Computed values

Pb2SbTaO6 in Pmm2
functional: GGA-PBE
computed band gap: 0.6 eV

Zr2Hf2CN2 in R3m, +1.5% biaxial strain in the (0001) plane, other dimensions held
functional: PW91
computed band gap: 0.0 eV